Calculated properties

We ran PET-OMAD-S (machine-learned potential) on Ru1 Si2 Sr1 (P21/m) and found that its formation energy per atom is -0.62 eV atom⁻¹.
When a neutral native As interstitial (As(i)) in As2 Hf3 Sb2 Zr1 (P3m1) (relative to the pure elements, supercell of 32 atoms) is calculated with DFT-PBEsol, the ΔEf is 2.71 eV.
When Cd replacing Ta (Cd(Ta)) (6-fold site) in B2 Ta3 (P4/mbm) (1 of 24 replaced) is calculated with DFT (r2SCAN), the lattice parameter along the a axis is 6.186 Å, the cell parameter along the c axis is 3.308 Å, the average of the 6 shortest interatomic distances from the doping site is 2.555 Å and the relative variation of the volume per atom is 0.772 %.
We ran vdW-DF-cx on K2 Li2 Sn1 Te4 (Fmm2) and found that its hole effective mass (harmonic mean over directions) is 0.639 m0.
We ran DFT (r2SCAN) on Se replacing Ir (Se(Ir)) in pyrite-type iridium dioxide (x_Se = 12.5%) and found that its electronic density of states near the Fermi level (within about 0.4 eV) is 0.550 states/eV per atom.
When a (11-20)-oriented surface of Cu1 La1 Rh1 Zn1 (R3m) (6.4-Å-thick slab) is calculated with r2SCAN+SOC (remark: doubtful: it includes the strain energy of another functional's geometry), the E_surf is 1.19 J/m².
When Fe replacing Mn (Fe(Mn)) in Mn1 Ni3 (P63/mmc) (1 of 6 replaced) is calculated with DFT (r2SCAN), the energy of substitution is 0.23 eV.
We ran DFT-PBEsol on Ge1 Ni4 Si5 Sn2 Sr4 (Cm) and found that its electronic density of states near the Fermi level (within about 0.4 eV) is 0.455 states/eV per atom and its energy relative to the composition-weighted average of Sr2Ni2SnSi3 and Sr2Ni2SnGe3 in their Cm forms is -4.085 meV/atom.
We ran optB88-vdW on a (110)-oriented surface of Ru5 V4 Zr1 (P4/mmm) (4.2-Å-thick slab) (remark: doubtful: it includes the strain energy of another functional's geometry) and found that its E_surf is 2.47 J/m².
When As4 Be1 Ge2 Zn1 (I-4) is calculated with hybrid DFT (HSE06), the formation energy per atom is -0.25 eV atom⁻¹.
When the (100) surface of SnGe5 (Cmc21) (12.3 Å film, hydrogen-capped) is calculated with DFT-PBEsol, the surface formation energy with respect to the bulk and H2 molecules is 0.353 J/m².
When vanadium replacing Ti in Fe2 Ti1 Zr1 (P4/mmm) (1 of 8 replaced) is calculated with r2SCAN+SOC (remark: doubtful: it includes the strain energy of another functional's geometry), the energy of substitution is 0.95 eV.
When a neutral Ag-site vacancy (V(Ag)) (site 2 of 2) in Ag2 Ni3 Pd3 Sn4 (P2/m) (relative to the pure elements, supercell of 24 atoms) is calculated with DFT-PBEsol, the ΔEf is 0.44 eV.
We ran r2SCAN+SOC on the (010) surface of LaPdCuSn2 (P21/m) (8.9 Å film) and found that its workfunction is 4.08 eV.
When La4 Ni1 Pd3 Zn2 (Cm) is calculated with MACE-MPA-0 (machine-learned potential), the polycrystalline shear wave velocity is 1.480 km/s and the Debye temperature ΘD from the average sound velocity is 175.6 K.
When Co8 Rh1 Ti3 (P2/m) is calculated with DFT (r2SCAN) (remark: doubtful), the Debye temperature ΘD from the average sound velocity is 362.3 K.
When Mg7 Sn1 (I4/mmm) is calculated with vdW-DF-cx, the theoretical band gap Eg is 0.00 eV.
We ran hybrid DFT (HSE06) on a slab cut parallel to the (11-20) plane of Ba1 O6 Rh1 Te1 (~8 Å thick, indexed on the ordered crystal's axes, outermost O replaced by S) and found that its workfunction is 5.84 eV.
We ran r2SCAN+rVV10 on Ca substituting for Y (14-fold site) in Y5Ir3 (P63/mcm) (1 in 20) and found that its electronic density of states near the Fermi level (within about 0.4 eV) is 0.632 states/eV per atom.
When Ni1 Rh1 Zn2 (Fm-3m) is calculated with vdW-DF-C09, the electronic density of states near the Fermi level (within about 0.4 eV) is 0.408 states/eV per atom.
When a neutral native Y interstitial (Y(i)) in barium yttrium oxide (Fd-3m) (cell size N_atoms = 28) is calculated with DFT (r2SCAN), the maximum atomic displacement in the host lattice is 2.151 Å.
When a (110)-oriented surface of Al1 Fe1 Mn1 Mo1 (F-43m) (8.2-Å-thick slab) is calculated with rev-vdW-DF2, the electronic density of states near the Fermi level (within about 0.2 eV) is 0.838 states/eV per atom, the spin polarization near the Fermi level is -33.14 % and the max. atomic spin moment ms is 2.564 μ_B.
We ran rev-vdW-DF2 on a (110)-oriented surface of Fe1 Ga1 Mn2 (F-43m) (8.0-Å-thick slab) (remark: doubtful) and found that its magnetic moment per atom is 0.95 μ_B/atom.
We ran DFT-PBEsol on Ga replacing Al (Ga(Al)) in Al3 Fe2 Si1 (Fd-3m) (1 of 12 replaced) and found that its energy of substitution is 0.37 eV.